With LAK with a full core hole on r²SCAN geometries, we obtain for an O atom (neighbours In at 2.07 Å (which has 5 O), In at 2.12 Å (6 O), In at 2.15 Å (6 O); 2.21 Å from the defect) at an O vacancy (charge +2; the missing O was bonded to 3 In; nearest metals In at 2.0 Å, In at 2.1 Å, In at 2.2 Å, In at 3.4 Å and In at 3.6 Å) in amorphous In2O3 (1 eV broadening, energy scale calibrated to ZnO's measured peak) (remark: not checked against measurements; a learned potential made the glass) a σ_peak (O K-edge absorption, 1st of 3 peaks) of 1.08 Mb, a cross section at the 2nd of 3 maxima in the O K-edge NEXAFS of 0.82 Mb and an O K-edge XAS peak height (absolute cross section, 3rd of 3 peaks) of 0.45 Mb.
With LAK with a full core hole on r²SCAN geometries, we obtain for an O atom (neighbours Ga at 1.87 Å (which has 4 O), Zn at 1.92 Å (4 O), In at 2.21 Å (6 O)) in amorphous oxide with a metal composition of In:Ga:Zn = 1:4:1 (defect-free, melt-quenched sample 1, broadened by 1 eV, energy scale aligned to the experimental peak of ZnO) (remark: not checked against measurements; a learned potential made the glass) a σ_peak (O K-edge absorption, 1st of 3 peaks) of 1.08 Mb, a cross section at the 2nd of 3 maxima in the O K-edge NEXAFS of 0.78 Mb and an O K-edge XAS peak height (absolute cross section, 3rd of 3 peaks) of 0.41 Mb.